First-principles data

V_O+S near the interface of the HfO2/SiO2/Si(001) stack, 0.1 Å into the amorphous SiO2 from interface 1, the upper (001) face of Si against SiO2 by TASK (remark: one site in one model; one charge is only metastable; the defect moves or rebonds away from this site; includes a wider rearrangement of the stack; the same calculation in HSE06 missed its lab check) -> (+2/+1) charge transition level above the Si VBM -0.03 eV, (+2/0) charge transition level above the Si VBM -1.30 eV, (+1/0) charge transition level above the Si VBM -2.56 eV
W on Si's site near the interface of SiO2 on Si(001) (model 3), 1.4 Å into the amorphous SiO2 from interface 2, at a site bonded to 4 O by HISS (remark: one site in one model; the same calculation in HSE06 missed its lab check) -> (+1/0) charge transition level above the Si VBM 0.36 eV
a Si vacancy near the interface of Si3N4 on Si(111), 0.7 Å into the Si from interface 1, at a site bonded to 1 N + 3 Si by HSE06 (remark: one site in one model; a metastable level; a nearby site is lower; a lower state of another sort isn't counted; the defect moves or rebonds away from this site; includes a wider rearrangement of the stack; this method missed its lab check) -> (+2/0) charge transition level above the Si VBM 0.48 eV
interstitial H near the Si(001)/Al2O3 interface, 0.2 Å into the amorphous Al2O3 from interface 1, the upper (001) face of Si against Al2O3, bonded to 1 O at charge +1, bonded to 1 Si at charge -1 by r2SCAN (remark: one site in one model; a metastable level in HSE06; its rebonding leaves an atom further out short of a bond; the same calculation in HSE06 missed its lab check) -> (0/-1) charge transition level above the Si VBM 0.29 eV
interstitial H near the interfaces of the ZrO2/SiO2 stack on Si(001), 0.7 Å into the amorphous SiO2 from interface 2, the first interface of SiO2 with ZrO2, bonded to 1 O at charge +1, bonded to 2 Zr at charge -1 by HSE06 (remark: one site in one model; its depth differs with its charge; this method missed its lab check) -> (+1/-1) charge transition level above the Si VBM 0.59 eV, energy from the +1/-1 defect level up to the conduction band minimum of silicon 0.54 eV, Fermi level above the amorphous SiO2 VBM at which charge states +1 and -1 have equal formation energy 4.11 eV, (+1/-1) charge transition level below the CBM of amorphous SiO2 3.36 eV, Fermi level above the amorphous ZrO2 VBM at which charge states +1 and -1 have equal formation energy 3.68 eV, (+1/-1) charge transition level below the CBM of amorphous ZrO2 1.38 eV
interstitial Si near the interface of Si4O5N2 on Si(001), 0.3 Å into the amorphous Si4O5N2 from interface 1, bonded to 1 N + 3 Si at charge +2, bonded to 1 O + 2 Si at charge -2 by r2SCAN (remark: one site in one model; one charge is only metastable; includes a wider rearrangement of the stack; a charge may be bound only by the small cell; the same calculation in HSE06 missed its lab check) -> (0/-1) charge transition level above the Si VBM 2.26 eV
Hf on Si's site near the interface of Hf0.5Zr0.5O2/SiO2 on Si(001), 0.1 Å into the amorphous Hf0.5Zr0.5O2 from interface 2, the first interface of SiO2 with Hf0.5Zr0.5O2, at a site bonded to 4 O by HSE06 (remark: one site in one model; one charge is only metastable; not converged with the cell's size; this method missed its lab check) -> (0/-1) charge transition level above the Si VBM 2.26 eV, energy from the 0/-1 defect level up to the conduction band minimum of silicon -1.13 eV, Fermi level above the amorphous SiO2 VBM at which charge states 0 and -1 have equal formation energy 5.73 eV, (0/-1) charge transition level below the CBM of amorphous SiO2 1.74 eV, Fermi level above the amorphous Hf0.5Zr0.5O2 VBM at which charge states 0 and -1 have equal formation energy 5.36 eV, (0/-1) charge transition level below the CBM of amorphous Hf0.5Zr0.5O2 -0.05 eV